Calculated properties

When Sc2MgO4 in Imma, no. 74 is calculated with r²SCAN, the magnetic moment is 0.00 μB/atom. When Ac2AsO4N3 in P-1, no. 2 is calculated with r2SCAN+rVV10, the magnetic moment is 0.00 μB/atom. We ran r²SCAN on Li2Na4Te5 in Imm2, no. 44 and found that its magnetic moment is 0.00 μB/atom. We ran r²SCAN on TiGa2Ca3O8 in Pc, no. 7 and found that its magnetic moment is 0.00 μB/atom. When Tc2ReTa3 in P4/mmm, no. 123 is calculated with r²SCAN, the magnetic moment is 0.00 μB/atom. We ran r²SCAN on Sc2LiNaO4 in R-3m, no. 166 and found that its magnetic moment is 0.00 μB/atom. When AuNa3Te2 in R-3c, no. 167 is calculated with r2SCAN+rVV10, the magnetic moment is 0.00 μB/atom. We ran r2SCAN+D4 on Te2SeO7 in P-1, no. 2 and found that its magnetic moment is 0.00 μB/atom. We ran r2SCAN+rVV10 on TlGeBr2Cl in Cm, no. 8 and found that its magnetic moment is 0.00 μB/atom. When PtPdSi in I-4m2, no. 119 is calculated with r2SCAN+rVV10, the magnetic moment is 0.00 μB/atom. We ran r2SCAN+rVV10 on Sn2RbF5 in Fmm2, no. 42 and found that its magnetic moment is 0.00 μB/atom. We ran GGA-PBEsol on TaUFrO6 in P21, no. 4 and found that its magnetic moment is 0.00 μB/atom. We ran GGA-PBEsol on WScC2 in P63/mmc, no. 194 and found that its magnetic moment is 0.00 μB/atom. When Ca6P3N in R3, no. 146 is calculated with r²SCAN, the magnetic moment is 0.00 μB/atom. We ran r²SCAN on Ni3SbH in Pm-3m, no. 221 and found that its magnetic moment is 0.00 μB/atom. When Cs2KSbBr6 in Fm-3m is calculated with r2SCAN+rVV10, the magnetic moment is 0.00 μB/atom.